{"formula": "SnGe", "sg": "F-43m", "case": "neutral Sn interstitial, 32-atom cell", "xc": "PW91", "electronic density of states near the Fermi level (within about 0.4 eV) [states/eV per atom]": 0.232}
{"formula": "RuAg", "sg": "R-3m", "xc": "AM05", "electronic density of states near the Fermi level (within about 0.4 eV) [states/eV per atom]": 1.243}
{"formula": "ordered Ta0.5Nb0.5W", "sg": "P2/m, no. 10", "xc": "GGA-PBE", "electronic density of states near the Fermi level (within about 0.4 eV) [states/eV per atom]": 0.689}
{"formula": "PdHf2", "sg": "Fm-3m, no. 225", "xc": "GGA-PBE", "electronic density of states near the Fermi level (within about 0.4 eV) [states/eV per atom]": 1.344}
{"formula": "Zr2As3P", "sg": "Pm", "case": "Hf substituting for Zr (site 4 of 4), 6.25% Hf", "xc": "r²SCAN", "electronic density of states near the Fermi level (within about 0.4 eV) [states/eV per atom]": 0.158}
{"formula": "Ti2PtNiSi4", "sg": "Pm, no. 6", "case": "Bi on the Si site (site 2 of 4), 25% Bi substitution", "xc": "RPBE", "electronic density of states near the Fermi level (within about 0.4 eV) [states/eV per atom]": 0.708}
{"formula": "Zr2Nb3C2N3", "sg": "Cm", "xc": "r²SCAN", "electronic density of states near the Fermi level (within about 0.4 eV) [states/eV per atom]": 0.318}
{"formula": "awaruite (Ni3Fe)", "xc": "GGA-PBE", "electronic density of states near the Fermi level (within about 0.4 eV) [states/eV per atom]": 0.880, "spin polarisation of the electronic states near the Fermi level [%]": -59.74, "maximum local spin moment [μB]": 2.899, "observed": "ordered moment = 2.99 μB (Cu3Au type, for Fe, ordered state)"}
{"formula": "CoNi3Si8", "sg": "Pm-3m, no. 221", "xc": "GGA-PBEsol", "electronic density of states near the Fermi level (within about 0.4 eV) [states/eV per atom]": 0.189}
{"formula": "TaMo2CrN4", "sg": "P-6m2", "xc": "DFT-LDA", "electronic density of states near the Fermi level (within about 0.4 eV) [states/eV per atom]": 0.470}
{"formula": "NbMoC2", "sg": "P-3m1, no. 164", "case": "neutral Nb-site vacancy, 36-site supercell", "xc": "r2SCAN+rVV10", "electronic density of states near the Fermi level (within about 0.4 eV) [states/eV per atom]": 0.551}
{"formula": "CsCl-type LiHg", "case": "Pb on the Hg site, substitution level 1/16", "xc": "GGA-PBEsol", "electronic density of states near the Fermi level (within about 0.4 eV) [states/eV per atom]": 0.304}
{"formula": "Ir2PtNiSi4", "sg": "Pm, no. 6", "xc": "GGA-PBEsol", "electronic density of states near the Fermi level (within about 0.4 eV) [states/eV per atom]": 0.250}
{"formula": "δ-molybdenum mononitride", "sg": "P63mc, no. 186", "xc": "GGA-PBE", "electronic density of states near the Fermi level (within about 0.4 eV) [states/eV per atom]": 0.406}
{"formula": "SrCu4As2", "sg": "R-3m, no. 166", "xc": "PBE+D3(BJ)", "electronic density of states near the Fermi level (within about 0.4 eV) [states/eV per atom]": 0.232}
{"formula": "NbPt2Al3", "sg": "Pmc21, no. 26", "case": "Pd on the Pt site (9-fold site), 25% Pd substitution", "xc": "LAK", "electronic density of states near the Fermi level (within about 0.4 eV) [states/eV per atom]": 0.378}
{"formula": "RuIr3Ni2Si3", "sg": "P3m1, no. 156", "case": "Ag on the Ir site (next to 3 Ni, 1 Ru and 6 Si), substitution level 1/12", "xc": "LAK", "electronic density of states near the Fermi level (within about 0.4 eV) [states/eV per atom]": 0.642}
{"formula": "La3Pd3As4", "sg": "I-43d", "xc": "GGA-PBEsol", "electronic density of states near the Fermi level (within about 0.4 eV) [states/eV per atom]": 0.773}
{"formula": "ordered Sn0.5Ge0.5Se2", "sg": "P-3m1, no. 164", "case": "Ga on the Ge site, substitution level 1/4", "xc": "DFT-LDA", "remark": "doubtful", "electronic density of states near the Fermi level (within about 0.4 eV) [states/eV per atom]": 0.321}
{"formula": "Co3Al8", "sg": "C2/m", "case": "neutral Al vacancy (site 4 of 4), 33-atom cell", "xc": "GGA-PBE", "electronic density of states near the Fermi level (within about 0.4 eV) [states/eV per atom]": 0.390}
{"formula": "fcc copper", "xc": "r²SCAN", "electronic density of states near the Fermi level (within about 0.4 eV) [states/eV per atom]": 0.314}
{"formula": "WMoTe4", "sg": "P21/m", "case": "Bi substituting for Te (site 3 of 4), 1 in 16", "xc": "PBE+D3(BJ)", "electronic density of states near the Fermi level (within about 0.4 eV) [states/eV per atom]": 0.366}
{"formula": "silver(II) oxide", "sg": "P42/mmc, no. 131", "case": "Li on the Ag site, 6.25% Li substitution", "xc": "GGA-PBE", "remark": "doubtful: the average over energy may be far from the value at the Fermi level itself, and can even change the other way", "electronic density of states near the Fermi level (within about 0.4 eV) [states/eV per atom]": 0.492}
{"formula": "In2PSb", "sg": "R3m", "case": "Sn substituting for Sb, 1 in 7", "xc": "DFT-LDA", "electronic density of states near the Fermi level (within about 0.4 eV) [states/eV per atom]": 0.156}
{"formula": "LaFeSi", "sg": "P4/nmm, no. 129", "case": "Cr on the Fe site, substitution level 1/8", "xc": "GGA-PBEsol", "electronic density of states near the Fermi level (within about 0.4 eV) [states/eV per atom]": 0.859, "spin polarisation of the electronic states near the Fermi level [%]": -10.72, "net μ_spin per cell [μB]": 3.262, "maximum local spin moment [μB]": 1.947}
{"formula": "TiNbAl6", "sg": "C2/m, no. 12", "case": "neutral Al-site vacancy (next to 8 Al, 1 Nb and 3 Ti), 24-site supercell", "xc": "r2SCAN+rVV10", "electronic density of states near the Fermi level (within about 0.4 eV) [states/eV per atom]": 0.447}
{"formula": "cobalt distannide", "sg": "I4/mcm, no. 140", "xc": "BLYP", "electronic density of states near the Fermi level (within about 0.4 eV) [states/eV per atom]": 0.526}
{"formula": "MoCoSi", "sg": "F-43m", "xc": "r²SCAN", "remark": "doubtful", "electronic density of states near the Fermi level (within about 0.4 eV) [states/eV per atom]": 0.838, "spin polarisation of the electronic states near the Fermi level [%]": 65.85}
{"formula": "TaNbN", "sg": "P3m1", "case": "neutral Nb-on-Ta antisite, 27-atom cell", "xc": "RPBE", "electronic density of states near the Fermi level (within about 0.4 eV) [states/eV per atom]": 0.415}
{"formula": "ordered Hf0.5Ti0.5N", "sg": "P4/mmm, no. 123", "case": "with +2% equibiaxial strain applied parallel to (001)", "xc": "GGA-PBE", "electronic density of states near the Fermi level (within about 0.4 eV) [states/eV per atom]": 0.413}
{"formula": "K2ZrWO6", "sg": "P4/mmm, no. 123", "case": "Sb on the Zr site, substitution level 1/4", "xc": "r2SCAN+rVV10", "electronic density of states near the Fermi level (within about 0.4 eV) [states/eV per atom]": 0.030}
{"formula": "IrCo2NiAl4", "sg": "Pmmm, no. 47", "xc": "GGA-PBE", "electronic density of states near the Fermi level (within about 0.4 eV) [states/eV per atom]": 0.451, "spin polarisation of the electronic states near the Fermi level [%]": 8.31, "maximum local spin moment [μB]": 0.332}